Computed values

Q: What does DD-r2SCAN + one-dimensional multiphonon theory with HSE06 coupling give for the complex formed by a F interstitial and a substitutional Zn impurity in elemental silicon (spin state with total moment 1 μB for defect charge 0 and 0 μB for defect charge -1) (remark: from an extrapolated curve; other routes probably dominate; such values missed their lab check badly, and real capture can be far faster)?
A: The direct multiphonon capture cross-section at 300 K (electron capture at charge 0) is 1.4e-19 cm² and the direct multiphonon capture cross-section at 300 K (hole capture at charge -1) is 7.7e-16 cm².

Q: What does DD-r2SCAN + one-dimensional multiphonon theory with HSE06 coupling give for the complex formed by a La atom occupying a Hf lattice site and a C atom occupying an O lattice site in m-hafnium dioxide (on O bonded to 3 Hf at 2.08 Å on average, magnetization 1 μB per cell at charge +2 and 2 μB per cell at charge +1, not the lowest-energy form at charge +1) (remark: it has rearranged away from the named sites; one charge is never the lowest (negative U); from an extrapolated curve; other routes probably dominate; such values missed their lab check badly, and real capture can be far faster)?
A: The direct multiphonon capture cross-section at 300 K (electron capture at charge +2) is 7.3e-17 cm².